HISS gives an unsaturated bond on a Ge atom bonded to three other Ge atoms, close to the interface of GeO<sub>2</sub> on Ge(001) (1.5 Å into the Ge from interface 2, total charge +1, reaction: Ge-H + H in a bond of the channel → bare Ge + H2) (remark: one path at one site in one model; the reactants have a lower arrangement; not checked against measurements) a forward reaction barrier of 0.91 eV and a reaction energy, ΔE of 0.15 eV.

DFT-r2SCAN gives an O atom (bonded to 2 In and 1 Ga; 3.57 Å from the defect) at interstitial H (charge -1; as a hydroxyl; nearest metals Ga at 2.4 Å, In at 2.6 Å, In at 2.7 Å, Ga at 2.7 Å and Ga at 2.9 Å) in InGaZnO<sub>4</sub> (amorphous, low density, 5.53 g/cm³) (remark: not checked against measurements; a learned potential made the glass; metals trap two of the electrons, and in HSE06 such forms are almost never as stable as charge +1; without the cell's charged background, about 0.2 eV higher per unit of positive charge; with the core hole its sign may differ) an initial-state oxygen 1s core-electron binding energy minus its mean value in the film without defects of -0.13 eV and an O 1s BE shift (initial state only, same atom, defective minus pristine) of -0.09 eV.

DFT-HSE06 gives B<sub>Ti</sub> in rutile TiO<sub>2</sub> in P4<sub>2</sub>/mnm a d<sub>min</sub>(B–O), q = +3 of 1.41 Å, a B displacement from the ideal lattice site, charge state +3 of 0.94 Å, a d<sub>min</sub>(B–O), q = +2 of 1.45 Å, a B displacement from the ideal lattice site, charge state +2 of 0.85 Å, a d<sub>min</sub>(B–O), q = -1 of 1.38 Å and a B displacement from the ideal lattice site, charge state -1 of 1.15 Å.

a collision-limit estimate on ωB97M(2)//PBE0-D3(BJ) predicts that the gas-phase reaction W(CO)5(PF3) → W(CO)5 + PF3 (remark: not checked against measurements) has a maximum possible log10 k∞ at 200 °C, k∞ in s⁻¹ of -3.3, a maximum possible log10 k∞ at 300 °C, k∞ in s⁻¹ of 0.4 and a maximum possible log10 k∞ at 400 °C, k∞ in s⁻¹ of 3.0.